Computed values

Q: What does r2SCAN give for RhSbO4 in P2_1/c?
A: The F_vib(50 K) is 76 meV/atom, the F_vib(100 K) is 75 meV/atom, the F_vib(200 K) is 68 meV/atom, the F_vib(298 K) is 55 meV/atom, the F_vib(600 K) is -21 meV/atom and the F_vib(1000 K) is -175 meV/atom.